compound  symmetry  system  functional  electron affinity (EA) [eV]
CaCuO2  P4/mmm  (001) surface, ending in half a plane of CuO2 over Ca, from the bulk band edges  r2SCAN  5.47
RbV3O8  P21/m  (001) surface, ending in Rb over 2 O, from the bulk band edges  HSE06  3.34